Computed values

RbKCl6 (P2/m) by r²SCAN+rVV10 → energy above hull 32 meV/atom, cohesive energy 2.46 eV/atom, density 2.60 g/cm³
RbErO2 (R-3m) by r2SCAN meta-GGA → electron mass (in the ab plane) 0.54 m_e, electron mass (along c) 0.65 m_e
Na3ScPu2Te6 (C2/m) by r²SCAN+rVV10 → formation energy -1.37 eV per atom
LaRe4GeSi (Amm2) by r2SCAN meta-GGA → nearest neighbours (Re–Si) 2.52 Å, nearest neighbours (Re–Re) 2.55 Å, nearest neighbours (Ge–Si) 2.59 Å, nearest neighbours (La–Ge) 3.22 Å
In2Ga3Sn (C2/c) by r2SCAN meta-GGA → electrons per atom (filled shells, Ga 4p) 1.9, band centre from the Fermi level (filled shells, Ga 4p) -3.88 eV, electrons per atom (filled shells, Sn 5s) 1.5, band centre from the Fermi level (filled shells, Sn 5s) -6.46 eV, electrons per atom (filled shells, Sn 5p) 2.2, band centre from the Fermi level (filled shells, Sn 5p) -3.18 eV
SrNiIrB2 (I-4m2) by r2SCAN meta-GGA → resistivity times mean free path along worst axis 22.0 ×10⁻¹⁶ Ω m²
Ca3In2Ge3O12 (Ia-3d) by HSE06 hybrid DFT → calculated band gap 4.60 eV
Na3CoPd3O8 (C2/m) by r²SCAN+U → volume 11.6 Å³ per atom
Y2Fe5Ni3B2 (P6mm) by r2SCAN meta-GGA → volume 12.9 Å³ per atom
TaPt3 (P2_1/m) by r2SCAN meta-GGA → interband ε2 (0.5 eV) 42, interband ε2 (0.75 eV) 39, interband ε2 (1 eV) 35, interband ε2 (1.25 eV) 32, interband ε2 (1.5 eV) 26, interband ε2 (2 eV) 22
MnScInF6 (P312) by r²SCAN+U → bulk over shear modulus 3.15, longitudinal sound speed 3.66 km/s, transverse sound speed 1.73 km/s, mean sound speed 1.94 km/s, Debye temperature 223 K, minimum lattice thermal conductivity 0.59 W/(m K)
Sm2US5 (Pnma) by r2SCAN meta-GGA → mean Bader charge (Sm) 1.96 e, mean Bader charge (U) 2.13 e, mean Bader charge (S) -1.21 e
BaAl(BO3)F2 (P-62c) by r2SCAN meta-GGA → distance to the next valence band 0.00 eV
SrCaAuSn (F-43m) by r2SCAN meta-GGA → nearest neighbours (Ca–Au) 3.32 Å, nearest neighbours (Sr–Sn) 3.32 Å
La4RuZn (C2/c), 99Ru Mössbauer spectrum by r2SCAN meta-GGA → isomer shift against Ru metal (Ru) 0.22 mm/s, quadrupole coupling (Ru) -1.75 mm/s, field gradient Vzz (Ru) -22.5 ×10²¹ V/m², field gradient's asymmetry (Ru) 0.34
CeRuS3 (Pnma) by r2SCAN meta-GGA → hole mass (along b) 1.2 m_e, hole mass (along a) 2.0 m_e, hole mass (along c) 2.6 m_e
BaAg4Ge (Cmcm) by r2SCAN meta-GGA → mean Bader basin volume (Ba) 27.9 Å³, mean Bader basin volume (Ag) 22.7 Å³, mean Bader basin volume (Ge) 24.3 Å³
Zn2Ni3SbO8 (R-3m) by r²SCAN+U → magnetic moment 0.00 μB per atom
BaGa2Ge2 (Cmcm) by r2SCAN meta-GGA → mean Bader basin volume (Ba) 27.6 Å³, mean Bader basin volume (Ga) 21.9 Å³, mean Bader basin volume (Ge) 24.7 Å³
LiNbO3-type ZnGeO3 (R3c) by r2SCAN meta-GGA → quadrupole coupling size (Ge) 2.64 MHz, highest NQR line (Ge) 0.440 MHz, field gradient Vzz (O) 9.14 ×10²¹ V/m², field gradient's asymmetry (O) 0.80, quadrupole coupling size (O) 5.66 MHz, highest NQR line (O) 1.55 MHz
AcGaS3 (C2/m) by r²SCAN+rVV10 → electron effective mass 0.52 electron masses
Ni5(SeO3)4Cl2 (P-1) by r²SCAN+U → electrons per atom (filled shells, Ni 3d) 8.2, band centre from the valence band top (filled shells, Ni 3d) -2.74 eV, electrons per atom (filled shells, Se 4p) 2.1, band centre from the valence band top (filled shells, Se 4p) -5.15 eV, electrons per atom (filled shells, Cl 3p) 5.6, band centre from the valence band top (filled shells, Cl 3p) -1.63 eV
TiAu4 (Immm) by r2SCAN meta-GGA → mean Bader charge (Ti) 1.54 e, mean Bader charge (Au) -0.38 e
Rh3Cu5 (R-3m) by r2SCAN meta-GGA → interband ε2 (0.5 eV) 114, interband ε2 (0.75 eV) 76, interband ε2 (1 eV) 53, interband ε2 (1.25 eV) 39, interband ε2 (1.5 eV) 29, interband ε2 (2 eV) 21
C2H6Br2S (P21/c) by r²SCAN+rVV10 → bulk modulus 11 GPa
Pd6AuGa2 (Fmmm) by r2SCAN meta-GGA → reflectance (450 nm) 51 %, reflectance (550 nm) 57 %, reflectance (633 nm) 62 %, reflectance (650 nm) 63 %
Ta2VTe6 (C2/m) by r²SCAN+rVV10 → elastic constant (C44) 26.1 GPa, elastic constant (C55) 18.5 GPa, elastic constant (C66) 20.0 GPa, elastic constant (C15) 4.7 GPa, elastic constant (C25) 2.3 GPa, elastic constant (C35) 9.3 GPa
CuSbSe3 (Cmc2_1) by r²SCAN+rVV10 → mean Bader charge (Cu) 0.48 e, mean Bader charge (Sb) 1.10 e, mean Bader charge (Se) -0.53 e
SrLuCuSeS2 (Cmcm) by r2SCAN meta-GGA → hole mass (along a) 0.48 m_e, hole mass (along c) 1.0 m_e, hole mass (along b) 4.8 m_e
trigonal Rb2GeF6 by r2SCAN meta-GGA → formation energy -3.00 eV per atom
MnCuAu2 (I4/mmm) by r2SCAN meta-GGA → permittivity at 633 nm (ε1) -7.1, permittivity at 633 nm (ε2) 17
CsFeInCl6 (C2) by r²SCAN+U+rVV10 → effective density of valence states at 300 K 8.6e+20 per cm³, distance to the next valence band of its spin 1.34 eV, distance to the valence top of the other spin 0.77 eV